Q: What does DFT (r2SCAN) give for Ba5Ga2Bi (space group I4/mcm) (remark: the magnetic order is undecided)?
A: The net moment is 0.28 μB/atom.

Task: estimate the DFT (r2SCAN) result for CaBiO3 (space group R3).
Answer: net moment 0.00 μB/atom

Task: estimate the DFT (r2SCAN) result for delta-Ni2Al3.
Answer: net moment 0.00 μB/atom

Q: What does r2SCAN+rVV10 give for Ag2BeSiS4 (space group I-4)?
A: The net moment is 0.00 μB/atom.

Q: What does r2SCAN+rVV10 give for ScGa2Te4 (space group R-3m)?
A: The net moment is 0.00 μB/atom.

Task: estimate the r2SCAN+rVV10 result for Rh3Te8 (space group R-3).
Answer: net moment 0.00 μB/atom

Task: estimate the rev-vdW-DF2 result for ZrSe3 (space group P21/m).
Answer: net moment 0.00 μB/atom

Task: estimate the DFT (r2SCAN) result for Pd5Te6 (space group C2/m).
Answer: net moment 0.00 μB/atom

Q: What does optB86b-vdW give for Nb2CS2 (space group R-3m)?
A: The net moment is 0.00 μB/atom.

Q: What does DFT (r2SCAN) give for In4SbS8 (space group Cm) (remark: the magnetic order is undecided)?
A: The net moment is 0.00 μB/atom.

Task: estimate the DFT-PBEsol result for Sc2Ir6B (space group Fm-3m).
Answer: net moment 0.00 μB/atom

Task: estimate the DFT-PBEsol result for TaVC2 (space group R-3m).
Answer: net moment 0.00 μB/atom